r²SCAN+rVV10 gives the reaction H2O(g) → OH* + H* (dissociative adsorption) at neighbouring atoms of two dimers in one row (bare Ge and bare Ge) on clean Si(001)-2x1 (surface supercell of 2.36 nm²) (remark: a state with two lone dangling bonds may have a lower, spin-polarized form) a d_O-Ge (new bond, final state) of 1.80 angstrom and a d_H-Ge (new bond, final state) of 1.53 angstrom.